Calculated properties

crystal, case, functional, remark, result
a-SiO2 slab with 4.1 surface OH per nm², "(cyclopentadienyl)tris(dimethylamido)hafnium adsorbed on a full inhibitor layer of trimethoxy(propyl)silane (bound by Si(nPr)(OMe)3 + H* → SiC5H13O2* + CH4O; 2.8 per nm²), 1.45 nm² cell, gas at 10 Pa", transition-state theory on r2SCAN+rVV10, not checked against measurements; one patch of a glass that a learned potential made; the slab has a lower form; with estimated vibrations, "log10 θ_mol,eq (fractional, non-reactive) at 250 °C -9.5"
amorphous InGaZnO4 cooled from the melt at 270 K/ps, "O atom (bonded to 2 In, 1 Ga and 1 Zn; to 1 In and 3 Zn without the defect; 2.76 Å from the defect) at an O vacancy holding one H (charge -1; as H on metal; the missing O was bonded to 1 In and 3 Zn; nearest metals In at 1.6 Å, In at 1.8 Å, Zn at 2.0 Å, Zn at 3.6 Å and In at 3.9 Å)", DFT-r2SCAN, "such values missed their lab check; a learned potential made the glass; metals trap two of the electrons, and in HSE06 such forms are almost never as stable as charge +1; includes a lasting rearrangement of the glass", ¹⁷O quadrupolar coupling constant C_Q 3.11 MHz; asymmetry parameter of the nuclear quadrupole interaction 0.29
a free-standing (001) film of 6 cation layers cut from monoclinic (P21/c) ZrO2, with 1 H2O taken up on each face per 27 Å² cell, one-shot HSE06 on r2SCAN+rVV10 orbitals and geometries, not checked against measurements; sensitive to the arrangement of H, IP − IP_bare (each from the bulk valence band edge and averaged over both faces) -0.55 eV
clean Si(001)-2×1 with rebonded SB steps, "reaction AsH2C(CH3)3(g) → AsHC(CH3)3* + H* (dissociative adsorption) at the two atoms of the upper terrace's last dimer (bare Si and bare Si), 4.73 nm² cell", r2SCAN+rVV10, "a bare dimer is flat rather than buckled in some state; the steps were kept buckled, though a level form with spins is lower in some methods", zero-point energy correction to the transition-state energy relative to the separated reactants -0.05 eV